DFT results

RS-DDH run on Cu1 K1 S1 [P63/mmc], Va_Cu^0 defect, 24-atom host supercell finished: theoretical max. energy gap near EF = 1.600 eV, theoretical occupied-unoccupied gap = 0.000 eV
r2SCAN+SOC run on Ag2CuInSe4 [I-42m], (100) surface, 3.6 Å film (remark: doubtful: it includes the strain energy of another functional's geometry) finished: E_surf = 0.21 J/m^2